[RPBE on rescaled rev-vdW-DF2 geometries] one Mn solute atom at a top-plane substitutional site of the Ru(10-15) stepped surface (remark: the same calculation in rev-vdW-DF2 missed its lab check on pure metals): substitution energy E_sub (references: gas-phase Mn atom, bulk solid Ru) = -3.73 eV, segregation energy ΔE_seg referenced to a like site 3.9 Å beneath the surface (negative values favour this site) = -0.48 eV
[rev-vdW-DF2] Sb in place of one Si atom 2.7 Å below the Si-terminated hexagonal MoSi2(10-11) surface (remark: this method missed its lab check on pure metals): reaction energy of Sb-for-Si substitution by SbH3 gas, with 3/2 H2(g) and solid Si as by-products = 0.40 eV, segregation energy ΔE_seg referenced to a like site 4.5 Å beneath the surface (negative values favour this site) = -0.24 eV
[RPBE on rescaled rev-vdW-DF2 geometries] Mg in place of one Si atom 0.7 Å below the Si/Ti-terminated TiSi(210) surface, axes b < c < a, Mg relaxes off the site (remark: the same calculation in rev-vdW-DF2 missed its lab check on pure metals): Mg_Si defect formation energy with chemical potentials from solid Mg and solid Si = 2.36 eV, segregation energy ΔE_seg referenced to a like site 5.0 Å beneath the surface (negative values favour this site) = -0.25 eV
[BEEF-vdW on rescaled rev-vdW-DF2 geometries] Mo on one N site 0.8 Å below the N-terminated ε-TaN(10-11) surface, Mo shifts off the site during geometry optimization (remark: the same calculation in rev-vdW-DF2 missed its lab check on pure metals): E_f(Mo_N) with μ_Mo from bulk Mo and μ_N = E(NH3, g) − 3/2 E(H2) = 2.68 eV